Computed values

Sn3N4 in P31c, trigonal / PBEsol / V/N: 16.9 Å³ per atom
Nb2LiNaO6 in R3, rhombohedral, +0.5% biaxial strain in the (10-10) plane / PET-OMAD-S (machine-learned potential) / V/N: 11.5 Å³ per atom
Ge2Sb2Se5 in Cm, monoclinic / optB88-vdW / V/N: 27.8 Å³ per atom
Li2TaNbSe6 in P4/m, at 6 GPa / PBE / V/N: 21.5 Å³ per atom